Simulation summary

| Formula | Case | Functional | Remark | Desorption energy of the etch product [eV] |
|---|---|---|---|---|
| fluorinated β-Ga2O3(010), with 11.6 F per nm² | reaction Ga(THF)* + 3 F* → Ga vacancy + GaF3(THF)(g) at a top Ga atom (originally bonded to 3 F and 2 O), 1.37 nm² cell | RPBE//r2SCAN+rVV10 | not checked against measurements; the surface is metastable, as it has a lower form | 1.98 |
| amorphous HfO2 with 6.7×10¹⁴ F atoms/cm² | reaction HfI* + 3 F* → Hf vacancy + HfF3I(g) at a top Hf atom (originally bonded to 5 F and 1 O), 1.19 nm² supercell | RPBE//r2SCAN+rVV10 | not checked against measurements; one patch of a glass that a learned potential made; the surface is metastable, as it has a lower form | 1.34 |
| HfF4(100) surface | reaction Hf(HCOO)2* + 2 F* → Hf vacancy + HfF2(HCOO)2(g) at a top Hf atom (originally bonded to 6 F), 1.52 nm² supercell | r2SCAN+rVV10 | not checked against measurements | 4.70 |
| ScF3(100) at its fivefold site | reaction Sc(CO)2* + 3 F* → Sc vacancy + ScF3(CO)2(g) at a top Sc atom (originally bonded to 5 F), 1.62 nm² supercell | rev-vdW-DF2//r2SCAN+rVV10 | not checked against measurements; a state may be metastable; the vacancy's form may be peculiar to r2SCAN+rVV10 | 4.03 |
| fluorinated α-Al2O3(0001) with 15.3 F/nm² | reaction Al(Me2amd)3* → Al vacancy + Al(Me2amd)3(g) (Me2amd = N,N'-dimethylacetamidinate) at a top Al atom (originally bonded to 3 O and 3 F), 1.37 nm² supercell | HSE06-D3(BJ)//r2SCAN+rVV10 | not checked against measurements; a state may be metastable | 1.04 |
| NiCl2(10-14) | reaction Ni(SMe2)2* + 2 Cl* → Ni vacancy + NiCl2(SMe2)2(g) at a top Ni atom (originally bonded to 5 Cl), 1.44 nm² cell | rev-vdW-DF2//r2SCAN+rVV10 | not checked against measurements; another spin state is close in energy | 2.53 |
| amorphous AlOF | reaction Al(CO)2* + 3 F* → Al vacancy + AlF3(CO)2(g) at a top Al atom (originally bonded to 4 F and 2 O), in a rebuilt form of the surface, 1.39 nm² cell | HSE06-D3(BJ)//r2SCAN+rVV10 | not checked against measurements; a state may be metastable; one site of one small amorphous model | 3.15 |
| GaF3(01-12) at its sixfold site | reaction Ga(CH3)* + 2 F* → Ga vacancy + GaF2(CH3)(g) at a top Ga atom (originally bonded to 6 F), 2.01 nm² cell | HSE06-D3(BJ)//r2SCAN+rVV10 | not checked against measurements; a state may be metastable | 3.83 |